Calculated properties

With scalar-relativistic r2SCAN, we obtain for the isolated neutral Ca–Y diatomic system (lowest-energy state found, separate α and β spatial orbitals) a ⟨S²⟩ value at R = 0.25 Å of 3.77, a ⟨S²⟩ value at R = 0.3 Å of 3.95, a ⟨S²⟩ value at R = 0.35 Å of 3.75, a ⟨S²⟩ value at R = 0.4 Å of 0.78, a ⟨S²⟩ value at R = 0.45 Å of 0.78 and a ⟨S²⟩ value at R = 0.5 Å of 0.78. With ωB97X-D3(BJ), we obtain for the TiHF₃···Al(CH₃)₂F product complex formed by gas-phase ligand exchange between TiF₄ and AlH(CH₃)₂ (singlet state) a ΔS with respect to the free reactants at 298 K and 1 bar of -156.2 J/(mol K), a bond length d_F–Al of the additional bond between the two reacting species of 1.85 Å, a Mayer bond order for the additional inter-reactant F-Al bond of 0.52 and a Σq_Hirshfeld (atoms of reactant 1) of -0.11 e. With r²SCAN, we obtain for a Ga atom (bonded to 4 O; 3.02 Å from the defect) at an O vacancy (charge +2; the missing O was bonded to 1 In, 2 Ga and 1 Zn; nearest metals Ga at 1.9 Å, Ga at 2.2 Å, Zn at 2.3 Å, In at 2.7 Å and Ga at 3.0 Å) in amorphous oxide with a metal composition of In:Ga:Zn = 2:3:1 (remark: not checked against measurements; a learned potential made the glass; without the cell's charged background, about 0.2 eV higher per unit of positive charge; with the core hole its sign may differ) an initial-state gallium 1s core-electron binding energy minus its mean value in the film without defects of 0.23 eV and an initial-state contribution to the Ga 1s binding energy shift, referenced to the same atom with no defect present of 0.11 eV. With r²SCAN, we obtain for substitutional B on the O site in O₂Zr [P4₂/nmc, No. 137] a closest boron–oxygen distance, charge state +5 of 1.47 Å and a Δr(B) from the lattice site, q = +5 of 2.18 Å. Calculations on the reaction CH2NC(CH3)NC* → CHNC(CH3)NC* + H* on Co/Si-terminated CoSi(100) with harmonic transition-state theory on rev-vdW-DF2 (remark: this method missed its lab check on barriers) yield a 200 °C forward rate constant, log10(k/s⁻¹) of 5.6, a 300 °C forward rate constant, log10(k/s⁻¹) of 6.9, a 400 °C forward rate constant, log10(k/s⁻¹) of 7.8 and a log10 of the reverse rate coefficient in s⁻¹ per surface site at 300 °C, for unit coverages of the reacting species of 9.1. With r2SCAN + SOC, we obtain for NbRh₃ [P6₃/mmc, No. 194] (remark: not checked against measurements) a ħ²ω_p² (Drude, E ∥ a) of 27.2 eV² and a c-axis Drude plasma energy squared of 30.1 eV². With HSE06 on r2SCAN geometries, we obtain for the I1 stacking fault on (0001) in GaN [P6₃mc, No. 186] (3% compressive strain normal to the plane, including the work done against the constant normal stress, periodic repeat of 48 Å) (remark: not checked against measurements) a theoretical bandgap narrowing of 0.030 eV, a valence-band offset relative to the perfect crystal (positive when the edge is higher) of 0.006 eV, a ΔEc relative to the perfect crystal (positive = higher in energy) of -0.023 eV and a theoretical energy gap Eg of the pristine crystal (no fault) of 3.404 eV. With r2SCAN with HSE06 band edges, we obtain for substitutional W on the Pb site in O₆Pb₂TiZr [R3m, No. 160] (Wyckoff site 3a, coordination number 9 with O ligands, mean distance 2.77 Å, each chemical potential equal to the energy per atom of the pure element) (remark: not checked against measurements) a formation energy for EF in the middle of the band gap of -0.17 eV and a lowest-formation-energy charge state at midgap of 4 e. With PBE0-D3(BJ), we obtain for the gas-phase reaction Sc(OEt)3 + NH3 → Sc(NH2)(OEt)2 + EtOH (remark: not checked against measurements) a heat of reaction at 298 K (ΔH, negative if exothermic) of 72.2 kJ mol⁻¹ and a reaction entropy at 298 K and 1 bar of -4 J/(mol K). Calculations on an In vacancy defect in bixbyite In₂O₃ (charge -2, spin 1/2, on the In site with 6 O at a mean 2.19 Å, about C1 symmetry, nucleus: In with 6 O at 2.07 to 2.28 Å, 2.28 Å from the atom with the most spin) with PBEsol on HSE06 geometries (remark: this charge is never the stable one; the isotropic part lacks core polarization) yield an isotropic hyperfine coupling constant a_iso for ¹¹⁵In of -110 MHz and an anisotropic ¹¹⁵In hyperfine interaction constant b (A∥ = a + 2b) of -1.08 MHz. With LAK on r2SCAN geometries, we obtain for a Ga atom (bonded to 4 O; 3.89 Å from the defect) at an O vacancy (charge +2; the missing O was bonded to 2 Ga and 1 Zn; nearest metals Ga at 2.3 Å, Zn at 2.7 Å, Ga at 3.2 Å, Ga at 3.4 Å and Zn at 3.5 Å) in amorphous oxide with a metal composition of In:Ga:Zn = 1:3:2 (remark: such values missed their lab check; a learned potential made the glass) a ⁷¹Ga quadrupolar coupling constant C_Q of -24.6 MHz. With rev-vdW-DF2, we obtain for solid C8H12Ge (SMILES C=[CH][Ge]([CH]=C)([CH]=C)[CH]=C) (molecular crystal, space group Pbca, 8 formula units per primitive cell, hypothetical packing copied from the Si analogue) a ρ_calc of 1.350 g/cc, a min(a, b, c) of 9.125 Å, a second-smallest lattice parameter, median(a, b, c) of 9.736 Å and a largest lattice constant of 20.030 Å.